Calculated properties

| Compound | Space group | Method | Lowest plasmon energy ħω_p (highest-conductivity or averaged polarization) [eV] |
|---|---|---|---|
| CsCu4S3 | P4/mmm | r2SCAN+rVV10, for the best-conducting or the mean polarisation | 0.92 |